When unstrained SbI3 (R-3) is measured, the band gap is 2.3 eV. Calculations on rhombohedral SbI3 (space group R-3) (-0.5% biaxial strain in the (0001) plane) with HSE06@PBE yield a calculated band-gap energy of 2.59 eV.
In the lab, Ag2Te (P21/c) shows a formation enthalpy of -37.2 kJ/mol (298 K). With LDA, we obtain for beta-silver telluride (space group P2₁/c) (remark: doubtful: it includes the strain energy of another functional's geometry) a formation energy of 0.01 eV atom⁻¹.
With rSCAN, we obtain for In2 Nb1 Ni9 (space group P4/mmm) (lattice parameters set to NbNi₉Al₂ values) (remark: doubtful) a density of electronic states g(E) within roughly 0.4 eV on either side of the Fermi level of 0.465 states/eV per atom.
Calculations on ordered In₀.₇₅Al₀.₂₅Sb (space group Pm) with PBEsol yield a calculated band-gap energy of 0.00 eV.
Calculations on AuInTe2 (space group P3m1) with PBEsol yield a formation energy of -0.13 eV atom⁻¹.
With SevenNet-l3i5+D3(BJ) (machine-learned potential), we obtain for ordered Sn₁.₅Ge₁.₅N₄ (space group Pm) a cell volume per atom of 14.6 A^3/atom.
Calculations on Mo1 N4 Ta1 W2 (space group P3̄m1) with MACE-MPA-0 (machine-learned potential) yield a lowest ω_opt(Γ) (< 0 if imaginary) of 77.00 1/cm.
Calculations on FeS (space group Cmme) (on the lattice of FeSe) with LDA yield a magnetic moment per atom of 0.00 Bohr magnetons per atom.
With PET-OMat-S (machine-learned potential), we obtain for Cd2 S2 Se1 Zn1 (space group I4̄m2) (ε_biax = -0.5% in the (001) plane) a strain energy E_s of 0.225 meV/atom and a mean in-plane stress σ_∥ (positive = tensile) of -0.287 GPa.
With SevenNet-0 (machine-learned potential), we obtain for Cd1 O3 Ta1 (space group Pm3̄m) a formation energy of -2.02 eV atom⁻¹.
Calculations on Cd4HgS2Te3 (space group Cm) (+2% biaxial strain in the (100) plane) with PBE yield a largest Hg–ligand distance in the first coordination shell of 2.896 angstrom and an out-of-plane strain normal to (100) of -1.967 %.
With MACE-MPA-0 (machine-learned potential), we obtain for Ag1 In1 (space group P6̄m2) ((112̄0) in-plane biaxial strain of +2%, no out-of-plane cell relaxation) a strain energy E_s of 6.170 meV/atom and a mean in-plane stress σ_∥ (positive = tensile) of 2.119 GPa.